Computed values

Ta2NbB4 (P1) by HSE03+SOC (remark: doubtful: it includes the strain energy of another functional's geometry) => mixing enthalpy with respect to Immm Ta3B4 and Immm Nb3B4 -5.225 meV atom⁻¹
La2STe2 (Cmc2_1) by PET-MAD-S 1.6 (machine-learned potential) => mean atomic volume 33.8 Å3/atom